Simulation summary

At the B3LYP-D4/C-PCM with no outer waters level, [Ta(C3H2O4)(C3H3O4)(OH)3]⁻ dissolved in water (distorted octahedral, singlet, ligand bound by 3 carboxyl O, protonated at carboxyl O; ligand, in any protonation state: malonate) shows a largest harmonic wavenumber of 3816 cm⁻¹.